Simulation summary

crystal  system  functional  remark  result
second saddle point for aqueous scission of the Si-C bond in Si(OH)3-CH3 by the OH⁻ anion (low-k SiCOH cluster model)  1 further explicit water, etchant at 1 mol/L, associative path; at this point: Si-C breaks and 2 H transfers  B3LYP-D4/C-PCM  -  d(Si–C) for the bond to the leaving group 2.754 Å; imaginary frequency (absolute value) 240 cm⁻¹
the first transition state in the aqueous cleavage of the Si-C bond of Si(OH)3-CH3 (a cluster model of a low-k organosilicate) by OH⁻  4 further explicit waters, etchant at 1 mol/L, associative path; at this point: Si-O forms  B3LYP-D4/C-PCM  -  d(Si–C) for the bond to the leaving group 1.862 Å; imaginary frequency (absolute value) 189 cm⁻¹; incipient Si–O bond length 2.314 Å; forming bond–leaving group bond angle 84 deg
the transition state of the gas-phase reaction MoH2Cp2 + Si(NH2)(OSiH3)3 → MoH2(NH2)Cp + Si(OSiH3)3(cyclo[CHCHCHCHCH])  singlet path; second reactant: a molecular model of an amino group on oxide; surface modeled: silicon oxynitride  ωB97X-D3(BJ)  another of the model's groups binds in the highest saddle, which may lie too low  d(Si–C) of the forming bond 2.03 Å; Mayer bond index for the forming Si-C bond 0.83
association complex formed by SiH2ClCH3 and BH3 in the gas phase before they exchange ligands to yield SiH3Cl and BH2CH3  singlet  ωB97X-D3(BJ)  -  Si–C distance (bond broken in the reaction) 1.85 Å; Mayer bond order of the Si–C bond broken in the reaction 1.17; B–H distance (bond broken in the reaction) 1.23 Å; Mayer bond order of the B–H bond broken in the reaction 0.64; Si–H distance (bond formed in the reaction) 1.88 Å; Mayer bond order of the Si–H bond formed in the reaction 0.30
the second transition state in the aqueous cleavage of the Si-C bond of Si(OSiH3)(OH)2-CH3 (a cluster model of a low-k organosilicate) by OH⁻ with N(CH3)4⁺  3 further explicit waters, etchant at 1 mol/L, its parts already together, associative path; at this point: Si-C breaks and H transfer  B3LYP-D4/C-PCM  -  d(Si–C) for the bond to the leaving group 2.710 Å; imaginary frequency (absolute value) 496 cm⁻¹